Simulation summary

We ran HSE06 on the Ba–vacancy complex (Ba_Hf–v_O) in monoclinic HfO2 (space group P2_1/c, #14) (charge -3, spin 1/2, on the O site with 3 Hf at a mean 2.08 Å, about C1 symmetry, nucleus: Hf with 7 O at 2.05 to 2.24 Å, 3.49 Å from the atom with the most spin) (remark: hardly checked against measurements for such a metal; the orbital term is left out, and may be large; the isotropic part lacks core polarization) and found that its isotropic ¹⁷⁷Hf hyperfine coupling a is 12.2 MHz and its axial ¹⁷⁷Hf hyperfine coupling b (A∥ = a + 2b) is 0.53 MHz.
When the reaction Si-O + CH3OH → Si-OCH3 + H-O of one molecule with one Si-O bond in phosphosilicate glass (PSG) with P:Si = 1:8 (Si32P4O74 model) (at one 1.61 Å bond picked as typical, with the attacked Si bonded to 4 O, and the leaving O to 2 Si at an angle of 162° to the bond) is calculated with transition-state theory on r2SCAN+rVV10 (remark: not checked against measurements; the glass is a bond-switching model; no tunnelling or back reaction), the log10 of the prefactor in s⁻¹ (including the zero-point term, 900 °C) is 11.4.
When interstitial germanium atom at a 30° Shockley partial dislocation in Si (space group Fd-3m, #227) (Burgers vector 1/6⟨112⟩, line along ⟨110⟩, glide plane (111), core structure: glide set, with its core atoms paired along the line, one defect per 15.4 Å of line) is calculated with r2SCAN, the distance from Ge to its nearest atom (in the bulk, charge +2) is 2.49 Å and the Löwdin charge of Ge (in the bulk, charge +2) is 0.24 e.
We ran optB86b-vdW on r2SCAN geometries on vacancy-mediated Fe diffusion in W (space group Pm-3n, #223) (on W's site, paired with a vacancy of W) and found that its magnetic moment of Fe (at the transition state) is 1.41 μB.
We ran HSE06 on W on In's site next to interstitial O in bixbyite In2O3 (space group Ia-3) (in its lowest form at each charge) (remark: not checked against measurements) and found that its lowest principal value of the elastic dipole (positive if it expands the crystal) (charge +1, Fermi level at the valence band top) is -2.5 eV, its middle principal value of the elastic dipole (positive if it expands the crystal) (charge +1, Fermi level at the valence band top) is 2.9 eV and its highest principal value of the elastic dipole (positive if it expands the crystal) (charge +1, Fermi level at the valence band top) is 4.5 eV.
When an additional H atom in a-W36Si14N50 (in one cell, at the highest saddle of the easiest endless path, with nearby atoms N 1.26, W 1.84, N 2.20 Å away, without zero-point energy) is calculated with PBEsol on rescaled r2SCAN geometries (remark: not checked against measurements; for H in metallic glasses such barriers are mostly above the measured ones; a learned potential made the glass), the activation energy of permeation (per atom, from H2 gas) is 0.90 eV and the activation energy of diffusion is 1.37 eV.
When the band of the O-H stretch of weakly hydrogen-bonded OH bonded to Ga (one mode per cell) at the reacting site before the step O-H* + MoO2Cl2 → O-MoO2Cl* + HCl on OH-terminated amorphous InGaZnO4 (6.9 OH nm⁻²) (1.2 nm² cell) is calculated with r2SCAN+rVV10 (remark: such values missed their lab check in r2SCAN+rVV10; one small patch, and a learned potential made the glass; rough for a hydrogen-bonded group), the anharmonic wavenumber (Morse estimate) is 3491 cm-1.
We ran r2SCAN+rVV10 on a vacuum-separated ZrO2 (100) slab containing 6 cation planes and constructed from the non-centrosymmetric orthorhombic structure (space group Pca2_1) (polar axis c, 1×2 cell, bare, doped with 2 Al for Zr and 1 O vacancy per 51 Å² cell, dopants in the outermost cation layer) (remark: not checked against measurements) and found that its mean change on doping in the bond vectors of cation layer 1 (counted from the face near the dopants) is 0.68 Å, its mean change on doping in the bond vectors of cation layer 2 (counted from the face near the dopants) is 0.18 Å, its mean change on doping in the bond vectors of cation layer 3 (counted from the face near the dopants) is 0.06 Å, its mean change on doping in the bond vectors of cation layer 4 (counted from the face near the dopants) is 0.02 Å, its mean change on doping in the bond vectors of cation layer 5 (counted from the face near the dopants) is 0.01 Å and its mean change on doping in the bond vectors of cation layer 6 (counted from the face near the dopants) is 0.01 Å.
We ran PBEsol on r2SCAN+rVV10 geometries on a shorted capacitor of monoclinic (P21/c) ZrO2 (001) between RuAl(110) electrodes (8 cation planes thick, clamped to the polar phase's lattice, twofold axis a along the polar phase's long axis, CsCl-type RuAl strained to fit the film, abrupt single-domain model) (remark: the same calculation in HSE06 missed its lab check) and found that its electron barrier (mean of both interfaces) is 0.89 eV and its hole barrier (mean of both interfaces) is 2.75 eV.
When an O atom (bonded to 1 Si at 1.62 Å and 2 Hf at 2.19 to 2.23 Å; 2.3 Å from the defect's centre; at the interface) at an O vacancy (charge +1; spin moment 1 μB; 0.7 Å into the monoclinic HfO2 from the interface) in a stack of monoclinic HfO2(001) on amorphous SiO2 is calculated with r2SCAN ΔSCF on HSE06 geometries (remark: atoms' shifts narrowly missed their lab check; one small model of the interface; the mean of any spin-split line), the core-level O 1s binding-energy shift (relative to the same atom without the defect) is 0.81 eV.
When the P–Sb complex (P_Ge–Sb_Ge) in diamond-cubic Ge (net spin 1 μB at charge +1 and 0 μB at charge 0) is calculated with HISS (remark: one charge is never the lowest (negative U); it has rearranged away from the named sites; the pair isn't bound at some charges; from an extrapolated curve; such values missed their lab check), the relaxation energy (charge 0, from the geometry of charge +1) is 0.48 eV.
We ran LDA on r2SCAN+rVV10 geometries on a free-standing (100) film of 6 cation layers cut from polar orthorhombic (Pca21) ZrO2 (polar axis c, 1×2 cell, bare, doped with 2 In for Zr and 1 O vacancy per 51 Å² cell, dopants in the second cation layer) (remark: not checked against measurements) and found that its solution energy (taking up bixbyite In2O3 and giving off monoclinic ZrO2) is 0.556 eV per In and its change on doping in the vacuum-level step (face near the dopants minus far face) is 0.16 eV.
When N_O near the a-Al2O3/a-InGaZnO4 interface (6.6 Å into the amorphous InGaZnO4 from interface 2, at a site bonded to 2 Ga + 1 In + 1 Zn) is calculated with HSE06 (remark: one site in one model; this method missed its lab check), the isotropic N-14 hyperfine coupling of the atom with the most spin (charge state +4) is 36.9 MHz.
We ran HSE06 ΔSCF on r2SCAN+rVV10 geometries on an F atom (in F5W; bonded to W, and to Mg of the surface; one of 3 alike) of the adsorbed product of the step WF6 → WF5* + F* on pristine MgO(100) (coverage 0.71 per nm²) (remark: its lab check passed, but had no case like this; the product may have lower forms) and found that its core-level F 1s binding energy (from the vacuum level of the adsorbate-free surface, calibrated to one measured line) is 689.33 eV.
We ran HSE06 on r2SCAN geometries on an O atom (bonded to 2 In, 1 Ga and 1 Zn; 2.86 Å from the defect) at an O vacancy holding one H (charge +1; as H on metal; the missing O was bonded to 2 Ga and 1 Zn; nearest metals Ga at 1.7 Å, Zn at 2.1 Å, Ga at 2.8 Å, Zn at 2.9 Å and In at 3.4 Å) in amorphous In-Ga-Zn oxide (In:Ga:Zn = 2:1:2) (remark: such values missed their lab check; a learned potential made the glass; includes a lasting rearrangement of the glass) and found that its quadrupole coupling C_Q of ¹⁷O is 3.10 MHz.
We ran r2SCAN on an In atom (bonded to 6 O; 3.93 Å from the defect) at an O vacancy holding one H (charge -1; as H on metal; the missing O was bonded to 2 Ga; nearest metals Ga at 1.9 Å, Ga at 2.3 Å, Zn at 2.6 Å, Ga at 2.9 Å and Zn at 3.0 Å) in a-InGaZnO (In:Ga:Zn = 1:4:1) (remark: such values missed their lab check, which had only other elements; a learned potential made the glass; metals trap two of the electrons, and in HSE06 such forms are almost never as stable as charge +1) and found that its quadrupole coupling C_Q of ¹¹⁵In is 97 MHz and its field-gradient asymmetry η is 0.41.
When the band of the bend of NH bonded to three Al (the higher in wavenumber of 2 such; one mode per cell) at the reacting site before the step O-H* + HfCl4 → O-HfCl3* + HCl on (10-10) face of AlN whose topmost Al atoms each carry one OH and whose topmost N atoms each carry one H (0.9 nm² cell) is calculated with rev-vdW-DF2 (remark: not checked against measurements), the infrared intensity (per cell, field normal to the surface) is 0.0 km/mol.
We ran HSE06 on the Be–P complex (Be_Si–P_C) in 4H-SiC (4H polytype, charge 0, spin 1/2, on the hexagonal site of Si and the quasi-cubic site of C, about C1 symmetry, nucleus: C with 1 Be at 1.85 Å and 3 Si at 1.86 to 1.88 Å, 2.91 Å from the atom with the most spin) and found that its principal ¹³C hyperfine value (smallest in size) is 18.0 MHz, its principal ¹³C hyperfine value (middle in size) is 18.2 MHz, its principal ¹³C hyperfine value (largest in size) is 73.6 MHz and its core-polarization part of the isotropic ¹³C hyperfine coupling is -20.9 MHz.
When t-phase ZrO2 (space group P42/nmc) (clamped to the polar phase's (011) plane at -3% biaxial strain, in its own lowest orientation) is calculated with r2SCAN+rVV10 (remark: this method missed its lab check), the energy relative to the polar Pca21 film is -18.8 meV per formula unit.
We ran RPBE on rescaled r2SCAN geometries on the interstitial-interstitial C–O complex in Mo (space group Im-3m, #229) (108-site supercell, 2.90 Å apart, sharing 1 host neighbour, C beside 6 Mo, O beside 5 Mo) (remark: not checked against measurements; the interaction reaches far, so further shells and periodic images may matter) and found that its binding energy (positive if they attract) is 0.428 eV.
We ran RPBE//r2SCAN+rVV10 on the reaction Al(CH3)2* → AlCH3* + CH3(g) (desorption of a radical) at a surface Sb atom on otherwise clean GaSb(110) surface (1.58 nm² cell) (remark: not checked against measurements; includes a rearrangement of the surface) and found that its desorption energy is 2.08 eV.
When gaseous WHEt5⁻ (doublet, rearranged, anion of: pentaethylhydridotungsten) is calculated with ωB97X-D3(BJ), the shortest W-H distance is 1.759 Å and the shortest W-C distance is 2.164 Å.
We ran r2SCAN on Re on Pb's site in Pb2ZrTiO6 (space group R3m) (on the 3a site with 9 O neighbours at a mean 2.77 Å) (remark: this charge state isn't settled) and found that its distance from the Re atom to its nearest neighbour, O (charge +4) is 1.68 Å, its displacement of the Re atom from the lattice site (charge +4) is 0.99 Å, its distance from the Re atom to its nearest neighbour, O (charge +2) is 1.90 Å, its displacement of the Re atom from the lattice site (charge +2) is 0.84 Å, its distance from the Re atom to its nearest neighbour, O (charge 0) is 2.02 Å and its displacement of the Re atom from the lattice site (charge 0) is 1.41 Å.
When S on O's site next to a vacancy of O in beta-Ga2O3 (space group C2/m) (on the O site with 3 Ga neighbours at a mean 1.91 Å and the O site with 3 Ga neighbours at a mean 1.91 Å, net spin 0 μB at charge +2 and 1 μB at charge +1, in a metastable form at charge +2) is calculated with HISS (remark: one charge is never the lowest (negative U); this method missed its lab check), the transition level above valence band (+2/+1) is 4.04 eV and the transition level below conduction band (+2/+1) is 1.35 eV.